When tetragonal Sn<sub>2</sub>Ru<sub>2</sub>CaB (P4/mmm, no. 123) is calculated with r²SCAN, the resistivity times mean free path along worst axis is 26.4 ×10⁻¹⁶ Ω m².
When orthorhombic AgCu<sub>4</sub>Sr (Cmmm, no. 65) is calculated with r²SCAN, the resistivity times mean free path along worst axis is 15.7 ×10⁻¹⁶ Ω m².
When orthorhombic Fe<sub>4</sub>Zr<sub>2</sub>ScGe<sub>4</sub> (Immm, no. 71) is calculated with r²SCAN, the resistivity times mean free path along worst axis is 48.9 ×10⁻¹⁶ Ω m².
We ran r²SCAN+rVV10 on NbBi2 (C2/m) and found that its resistivity times mean free path along worst axis is 91.9 ×10⁻¹⁶ Ω m².
We ran r²SCAN on monoclinic InNi<sub>2</sub>Sr<sub>2</sub> (C2/c, no. 15) and found that its resistivity times mean free path along worst axis is 40.2 ×10⁻¹⁶ Ω m².
When LaPd4GaAl2 (R-3m) is calculated with r²SCAN, the resistivity times mean free path along worst axis is 25.5 ×10⁻¹⁶ Ω m².
When rhombohedral BiCa<sub>3</sub>O<sub>6</sub> (R-3, no. 148) is calculated with r²SCAN, the resistivity times mean free path along worst axis is 50.1 ×10⁻¹⁶ Ω m² and the spin polarisation of current is -100 %.
When orthorhombic Ga<sub>6</sub>Sc<sub>2</sub>Ca (Immm, no. 71) is calculated with r²SCAN, the resistivity times mean free path along worst axis is 61.5 ×10⁻¹⁶ Ω m².
When Ca2Cu7Al3 (P2/m) is calculated with r²SCAN, the resistivity times mean free path along worst axis is 14.5 ×10⁻¹⁶ Ω m².
We ran r²SCAN on rhombohedral V<sub>3</sub>C<sub>2</sub> (R-3c, no. 167) and found that its resistivity times mean free path along worst axis is 16.4 ×10⁻¹⁶ Ω m².
When orthorhombic ZnCoFe<sub>14</sub> (Cmmm, no. 65) is calculated with r²SCAN, the resistivity times mean free path along worst axis is 12.5 ×10⁻¹⁶ Ω m² and the spin polarisation of current is 63 %.
When rhombohedral Au<sub>3</sub>Pd<sub>3</sub>Zr<sub>2</sub> (R32, no. 155) is calculated with r²SCAN, the resistivity times mean free path along worst axis is 18.2 ×10⁻¹⁶ Ω m².
We ran r²SCAN on ScCu5Zn2 (P4/mmm) and found that its resistivity times mean free path along worst axis is 9.63 ×10⁻¹⁶ Ω m².
We ran r²SCAN on orthorhombic InAg<sub>2</sub>Sr<sub>6</sub> (Immm, no. 71) and found that its resistivity times mean free path along worst axis is 59.2 ×10⁻¹⁶ Ω m².
We ran r²SCAN on Mn4CoRu3 (P4/mmm) and found that its resistivity times mean free path along worst axis is 14.9 ×10⁻¹⁶ Ω m² and its spin polarisation of current is 29 %.
We ran r²SCAN on La3Ni3Ir (Cmcm) and found that its resistivity times mean free path along worst axis is 32.2 ×10⁻¹⁶ Ω m².
When fully lithiated graphite (LiC<sub>6</sub>) is calculated with r²SCAN, the resistivity times mean free path along worst axis is 40.4 ×10⁻¹⁶ Ω m².
We ran r²SCAN on hexagonal SnNi<sub>2</sub>Sr (P6<sub>3</sub>/mmc, no. 194) and found that its resistivity times mean free path along worst axis is 65.2 ×10⁻¹⁶ Ω m².
When tetragonal IrLa<sub>2</sub>CaSr (P4/mmm, no. 123) is calculated with r²SCAN, the resistivity times mean free path along worst axis is 42.6 ×10⁻¹⁶ Ω m².
When La3Co2Ge4 (C2/m) is calculated with r²SCAN, the resistivity times mean free path along worst axis is 45.7 ×10⁻¹⁶ Ω m².
When orthorhombic AgTi<sub>2</sub>N (Pmmn, no. 59) is calculated with r²SCAN, the resistivity times mean free path along worst axis is 44.0 ×10⁻¹⁶ Ω m².
We ran r²SCAN on Ni14IrPt (Amm2) and found that its resistivity times mean free path along worst axis is 11.6 ×10⁻¹⁶ Ω m² and its spin polarisation of current is 37 %.
When monoclinic Sc<sub>6</sub>SiAs<sub>2</sub>Te<sub>3</sub> (C2/m, no. 12) is calculated with r²SCAN, the resistivity times mean free path along worst axis is 38.1 ×10⁻¹⁶ Ω m².
We ran r²SCAN on tetragonal IrEuGe<sub>3</sub> (I4mm, no. 107) and found that its resistivity times mean free path along worst axis is 24.8 ×10⁻¹⁶ Ω m².